Within r²SCAN with semicore states, a Zn atom (bonded to 4 O at 1.97 to 2.08 Å) in amorphous InGaZnO4 of low density (4.75 g/cm³) (defect-free, quenched sample 3) (remark: such values missed their lab check; a learned potential made the glass) is found to have a ⁶⁷Zn quadrupolar coupling constant C_Q of 12.1 MHz.

Hf(NMe2)4 adsorbed on Ru(0001), with a full layer of H in fcc hollows (coverage 0.99 per nm², intact) was studied in r²SCAN+rVV10 (remark: partly dissociated, with a bond stretched by over 18%; a bond of the surface opens), where its q_ads (Bader, net) equals 0.40 e and its ΔWF on adsorption equals -1.36 eV.

Within r²SCAN+rVV10, the etch step (*O)2SiF2 + HF(g) + HF(g) → (*O)SiF3 + *OH + HF(g) (HF breaking the Si-O back bond, with a second HF as the proton's relay) on hydroxylated α-quartz SiO₂(0001) with 9.7 geminal silanols per nm² (A = 1.44 nm² per surface cell) (remark: this method missed its lab check on barriers; a higher saddle may lie on the way; the saddle covers only a later part of the step) is found to have an activation energy from the adsorbed state of 1.37 eV and a transition-state energy relative to the separated reactants of 0.17 eV.

A free-standing (112̄0) slab, 1.17 nm thick, of tungsten carbide in P6̄m2, no. 187 (thickness of 8 atomic planes) was studied in PBEsol on rescaled r²SCAN geometries (remark: functionals differ widely on its moments), where its electronic density of states at the Fermi energy, N(E_F) equals 0.345 states/(eV atom).

Within r²SCAN on r²SCAN+rVV10 geometries, an S atom (in F4S, which has no bond to the surface; bonded to 4 F) of reacted SF6 (split into F4S (with no bond to the surface) and 2 × F (on Si)) on (2×1)-reconstructed Si(100) surface with one Si–OH and one Si–H per dimer, all Si–OH on the same side of the row (adsorption density 0.85 nm⁻²) (remark: other products may be lower; less sure, as electrons probably drifted into a level that the hole pulls down; a charge-transfer final state, so the main line may lie higher) is found to have a Bader charge of S with the core hole (hole charge included) of 2.03 e and an adsorbate's uptake of Bader electrons in response to core ionisation (overstates the charge transfer) of 0.63.

Tricarbonyl(trimethylenemethane)ruthenium adsorbed on a full inhibitor layer of butanethiol (bound by BuSH + OH* → C4H9S* + H2O; 3.3 per nm²) on amorphous HfO2 with 6.7 OH per nm² (1.19 nm² cell) was studied in r²SCAN+rVV10 (remark: one patch of a glass that a learned potential made), where its minimum H(molecule)–S(inhibitor) distance equals 2.79 Å, its precursor Ru height relative to the top of the undisturbed layer (highest heavy atom) equals -0.1 Å and its total Bader charge of the adsorbed molecule equals -0.02 e.

an adlayer of atomic Pt on Si-terminated PtSi(011) (axes b < a < c) (1.58 nm² cell) was studied in rev-vdW-DF2 (remark: lies above a mixture of thinner and denser layers in rev-vdW-DF2), where its surface work function at 2.5 adsorbates/nm² equals 5.10 eV and its mean Bader charge per adsorbate at 2.5 per nm² equals -0.69 e.